DFT results

Within PET-OMat-S+D3(BJ) (machine-learned potential), ClPZr [P3m1] (biaxial ε∥ = +0.8%, (0001) plane) is found to have an average volume per atom of 23.0 Å^3/atom.